Simulation summary

| crystal | space group | system | method | remark | result |
|---|---|---|---|---|---|
| B1 N1 | - | knocked-on boron atom, hexagonal BN structure, atom with 3 N neighbours, 192 atoms at 0 K, lattice from r2SCAN+rVV10, recoil direction [-1 0.31 0.69 0.57] (47° from a bond), passing 0.8 Å from the N atom 4.0 Å along the path, one run with a 42.8 eV recoil | r2SCAN molecular dynamics | - | PKA kinetic energy at t = 22.73 fs 1.35 eV; PKA kinetic energy at t = 34.48 fs 1.24 eV; PKA kinetic energy at t = 50.63 fs 0.55 eV; PKA kinetic energy at t = 77.72 fs 0.38 eV; PKA kinetic energy at t = 113.78 fs 0.79 eV; PKA kinetic energy at t = 172.07 fs 0.03 eV |
| MnCl2 surface with (10-14) orientation | - | reaction Mn* + Cl* + HI(g) → MnI* + HCl(g) at a top Mn atom (originally bonded to 5 Cl), 1.58 nm² supercell | HSE06-D3(BJ)//r2SCAN+rVV10 | not checked against measurements | ΔE of ligand uptake -0.21 eV |
| reconstructed hydroxylated tetragonal SrTiO3(001), SrO-terminated, with OH bridging two Sr and lattice OH, after adsorbing 3.3 HCl per nm² | - | 1.21 nm² supercell | r2SCAN+rVV10 | a rebuilt layer, which a real surface needn't reach; from a provisional projection | ICOHP_avg,before of retained O–Sr back bonds for surface O that ends up bonded to 1 added H -1.12 eV; final-state average ICOHP of the unbroken back bonds to Sr of surface O atoms having 1 added H neighbors -0.75 eV |
| beta-Ga2O3 | C2/m | Li on Ga's site next to N on O's site, charge +1, spin 1, on the Ga site with 4 O at a mean 1.84 Å and the O site with 3 Ga at a mean 1.91 Å, about C1 symmetry, nucleus: O with 3 Ga at 1.84 to 1.92 Å, 2.61 Å from the atom with the most spin | r2SCAN on HSE06 geometries | - | C_Q(¹⁷O) 6.95 MHz; integrated spin magnetization in the atom's Voronoi volume 0.029 electrons |